Simulation summary

BiVSe4 in P3m1
functional: PBE+D3(BJ)
net spin moment: 0.18 μ_B/atom